Calculated properties

When Sr₂RuCuZn₆ intermetallic (C2/m) is calculated with DFT-r2SCAN, the volume is 21 A^3/atom.